Relaxed structures from a DFT study of the etch step (*N)2(*NH)Si(OCH3) + HCl(g) → (*N)2SiCl(OCH3)···*NH2 (HCl adding across the Si-N back bond (to *NH)) on β-Si3N4(0001) with 6.0 NH2 and 6.0 NH per nm²

They can include metastable forms, forms that only their symmetry keeps from distorting, and reference structures, such as a clean host or a free molecule. Many lattices were held, and may come from another functional. Learned potentials proposed many of the starting structures, and made any amorphous part.

A slab (1 C, 1 Cl, 47 H, 68 N, 1 O and 45 Si atoms), relaxed in r2SCAN+rVV10 with the first 60 atoms held:
163
Lattice="13.1581 0 0 -6.5791 11.3953 0 0 0 25" pbc="T T F"
H 10.907 0.976 6
H 6.859 1.361 6
H 1.971 1.461 6
H 4.328 4.775 6
H 0.28 5.159 6
H 8.55 5.26 6
H -2.251 8.573 6
H 6.859 8.958 6
H 1.971 9.058 6
H 4.546 1.866 6.36
H -0.657 2.727 6.36
H 9.269 3.005 6.359
H -2.033 5.664 6.36
H 5.922 6.525 6.36
H 2.689 6.803 6.359
H 4.546 9.463 6.36
H -0.657 10.323 6.36
H -3.89 10.602 6.359
N 8.772 0 7.197
Si 10.487 0.212 7.197
Si 7.731 1.379 7.197
Si 1.52 2.207 7.197
N -0.203 2.392 7.197
N 4.609 2.426 7.197
N 8.752 2.779 7.197
N 2.193 3.798 7.197
Si 3.908 4.011 7.197
Si 1.152 5.177 7.197
Si 8.099 6.006 7.197
N -1.97 6.225 7.197
N 6.376 6.191 7.197
N 2.173 6.577 7.197
N -4.386 7.597 7.197
Si -2.672 7.809 7.197
Si 7.731 8.975 7.197
Si 1.52 9.804 7.197
N -0.203 9.989 7.197
N 4.609 10.023 7.197
N -4.406 10.375 7.197
N 4.386 0 8.649
N 10.985 1.02 8.649
N 1.97 1.372 8.649
N 6.783 1.406 8.649
Si 5.059 1.591 8.649
Si -1.152 2.42 8.649
Si 9.251 3.586 8.649
N -2.193 3.799 8.649
N 4.406 4.818 8.649
N 0.203 5.205 8.649
N 8.549 5.171 8.649
Si -1.52 5.389 8.649
Si 5.427 6.218 8.649
Si 2.672 7.384 8.649
N 4.386 7.597 8.649
N -2.173 8.617 8.649
N 1.97 8.969 8.649
N 6.782 9.003 8.649
Si 5.059 9.188 8.649
Si -1.152 10.017 8.649
Si -3.908 11.183 8.649
N 8.773 0.004 10.125
Si 10.49 0.197 10.103
Si 7.738 1.392 10.101
Si 1.521 2.215 10.091
N -0.216 2.391 10.115
N 4.61 2.418 10.09
N 8.771 2.791 10.099
N 2.192 3.802 10.118
Si 3.912 4.006 10.098
Si 1.157 5.189 10.107
Si 8.085 6.003 10.104
N -1.958 6.206 10.099
N 6.361 6.184 10.092
N 2.174 6.592 10.091
N 8.772 7.59 10.121
Si -2.668 7.794 10.102
Si 7.736 8.976 10.1
Si 1.503 9.808 10.1
N -0.222 9.991 10.095
N 4.62 10.015 10.093
N -4.406 10.386 10.09
N 1.989 1.388 11.533
N 6.783 1.416 11.544
Si 5.066 1.591 11.546
Si -1.197 2.402 11.536
N 4.394 4.819 11.544
Si 2.67 7.409 11.543
N -2.19 8.607 11.549
N 1.953 8.978 11.545
N 6.788 8.985 11.543
N 4.383 0.003 11.648
N 10.989 0.993 11.576
Si 9.238 3.6 11.57
N 0.218 5.176 11.566
N 8.538 5.173 11.555
Si -1.496 5.396 11.57
Si 5.416 6.213 11.554
N 4.387 7.603 11.638
Si 5.077 9.184 11.552
Si -1.175 10 11.555
Si -3.91 11.182 11.55
N -2.18 3.793 11.694
N 4.553 2.492 12.908
N 8.729 2.717 12.935
N 6.42 6.199 12.934
N -2.02 6.274 12.927
N 2.163 6.549 12.912
N -0.177 9.978 12.935
N 4.581 10.067 12.93
N -4.472 10.33 12.904
Si 10.426 0.208 13.043
Si 7.701 1.353 13.01
N -0.121 2.195 13.023
Si 1.713 2.214 13.006
Si 3.894 4.068 13.02
Si 8.118 6.002 13.027
Si -2.697 7.843 13.027
Si 7.704 8.951 13.02
Si 1.514 9.778 13.02
Si 1.13 5.21 13.06
N 2.148 11.374 13.143
N 2.176 3.825 13.153
N 8.759 7.596 13.173
H -0.261 1.212 13.288
H 9.473 2.678 13.634
H 6.071 6.859 13.63
H 4.466 1.895 13.722
H -2.364 5.646 13.653
H 2.857 6.592 13.655
H 4.263 9.43 13.661
H -3.955 10.566 13.743
H -0.561 10.578 13.661
H -0.443 2.703 13.882
O 2.158 1.293 14.26
N 6.71 1.316 14.431
N 4.313 4.931 14.435
N 8.682 5.18 14.426
N -2.252 8.711 14.446
N 6.718 8.886 14.435
N 2.075 8.973 14.435
N 10.758 1.07 14.472
N 0.269 5.276 14.504
H 8.398 4.229 14.606
H 5.274 5.157 14.639
H -0.477 5.946 14.607
H -1.267 8.819 14.645
H 6.249 2.177 14.697
H 1.718 8.053 14.656
H 6.144 9.69 14.651
H 11.596 1.423 14.947
H 0.162 4.48 15.14
H 7.165 0.909 15.239
H 10.036 0.976 15.173
H 3.748 4.795 15.261
H 8.754 5.721 15.276
H -2.761 8.444 15.278
H 7.219 8.585 15.262
H 2.148 9.547 15.264
C 2.686 1.673 15.526
H 3.704 1.272 15.614
H 2.696 2.759 15.647
Cl -0.348 2.655 16.135
H 2.051 1.26 16.308

A slab (1 C, 1 Cl, 47 H, 68 N, 1 O and 45 Si atoms), relaxed in r2SCAN+rVV10 with the first 60 atoms held:
163
Lattice="13.1581 0 0 -6.5791 11.3953 0 0 0 25" pbc="T T F"
H 10.907 0.976 6
H 6.859 1.361 6
H 1.971 1.461 6
H 4.328 4.775 6
H 0.28 5.159 6
H 8.55 5.26 6
H -2.251 8.573 6
H 6.859 8.958 6
H 1.971 9.058 6
H 4.546 1.866 6.36
H -0.657 2.727 6.36
H 9.269 3.005 6.359
H -2.033 5.664 6.36
H 5.922 6.525 6.36
H 2.689 6.803 6.359
H 4.546 9.463 6.36
H -0.657 10.323 6.36
H -3.89 10.602 6.359
N 8.772 0 7.197
Si 10.487 0.212 7.197
Si 7.731 1.379 7.197
Si 1.52 2.207 7.197
N -0.203 2.392 7.197
N 4.609 2.426 7.197
N 8.752 2.779 7.197
N 2.193 3.798 7.197
Si 3.908 4.011 7.197
Si 1.152 5.177 7.197
Si 8.099 6.006 7.197
N -1.97 6.225 7.197
N 6.376 6.191 7.197
N 2.173 6.577 7.197
N -4.386 7.597 7.197
Si -2.672 7.809 7.197
Si 7.731 8.975 7.197
Si 1.52 9.804 7.197
N -0.203 9.989 7.197
N 4.609 10.023 7.197
N -4.406 10.375 7.197
N 4.386 0 8.649
N 10.985 1.02 8.649
N 1.97 1.372 8.649
N 6.783 1.406 8.649
Si 5.059 1.591 8.649
Si -1.152 2.42 8.649
Si 9.251 3.586 8.649
N -2.193 3.799 8.649
N 4.406 4.818 8.649
N 0.203 5.205 8.649
N 8.549 5.171 8.649
Si -1.52 5.389 8.649
Si 5.427 6.218 8.649
Si 2.672 7.384 8.649
N 4.386 7.597 8.649
N -2.173 8.617 8.649
N 1.97 8.969 8.649
N 6.782 9.003 8.649
Si 5.059 9.188 8.649
Si -1.152 10.017 8.649
Si -3.908 11.183 8.649
N 8.774 0.002 10.139
Si 10.498 0.196 10.104
Si 7.743 1.39 10.086
Si 1.51 2.211 10.097
N -0.217 2.384 10.095
N 4.621 2.418 10.095
N 8.763 2.79 10.093
N 2.195 3.802 10.122
Si 3.915 4.003 10.102
Si 1.161 5.192 10.1
Si 8.083 6.008 10.099
N -1.96 6.213 10.09
N 6.357 6.184 10.095
N 2.18 6.596 10.097
N 8.772 7.594 10.115
Si -2.666 7.8 10.108
Si 7.737 8.98 10.101
Si 1.503 9.803 10.106
N -0.219 9.995 10.101
N 4.617 10.006 10.097
N -4.402 10.386 10.097
N 1.969 1.388 11.55
N 6.793 1.429 11.547
Si 5.06 1.582 11.549
Si 9.259 3.616 11.542
N 8.526 5.17 11.549
Si -1.498 5.388 11.547
N 6.794 8.994 11.55
N 4.381 0.005 11.621
N 10.994 0.995 11.564
Si -1.161 2.405 11.556
N -2.185 3.796 11.632
N 4.417 4.79 11.564
N 0.221 5.215 11.551
Si 5.42 6.202 11.562
Si 2.666 7.405 11.561
N 4.385 7.59 11.65
N -2.177 8.601 11.561
N 1.952 8.983 11.566
Si 5.082 9.174 11.556
Si -1.177 10.003 11.561
Si -3.915 11.194 11.559
Si 7.789 1.352 12.931
N -0.164 2.428 12.948
N 8.785 2.724 12.928
N -2.006 6.243 12.92
N 6.426 6.203 12.945
N 2.17 6.53 12.942
N 4.563 10.035 12.94
N -0.164 10.06 12.935
N -4.419 10.331 12.931
Si 10.495 0.211 13.028
Si 1.527 2.223 12.988
N 4.571 2.438 12.959
Si 3.894 4.021 13.027
Si 1.141 5.169 13.018
Si 8.129 6.018 13.014
Si -2.676 7.811 13.048
Si 7.73 8.967 13.019
Si 1.514 9.797 13.036
N -4.388 7.604 13.127
N 2.191 3.801 13.164
N 2.196 11.389 13.2
H 9.564 2.651 13.587
H -0.482 3.151 13.599
H -2.401 5.616 13.62
H 2.927 6.48 13.626
H 6.103 6.902 13.619
H 4.171 9.402 13.638
H 4.194 1.794 13.662
H -0.668 10.318 13.786
H -4.134 10.779 13.797
H 6.167 2.429 14.225
O 2.013 1.34 14.287
N 10.917 1.124 14.432
N 6.799 1.642 14.436
N 4.338 4.914 14.43
N 0.144 5.073 14.422
N 8.72 5.212 14.415
N 6.746 8.887 14.434
N 2.054 8.975 14.449
H 11.896 1.362 14.531
H 5.304 5.192 14.543
H 8.454 4.263 14.619
H -0.538 5.801 14.587
H 1.767 8.011 14.554
N -2.141 8.401 14.551
H 6.112 9.656 14.599
H -1.139 8.377 14.694
H 6.126 0.895 14.837
H -2.472 9.279 14.941
H 7.422 1.898 15.2
H 8.835 5.779 15.244
H 10.546 0.749 15.296
H 3.92 4.615 15.3
H 0.627 4.816 15.273
H 7.269 8.664 15.273
H 1.92 9.49 15.311
C 1.819 1.807 15.611
Cl -1.824 11.381 15.717
H 0.767 2.075 15.789
H 2.441 2.688 15.814
H 2.12 1.013 16.294
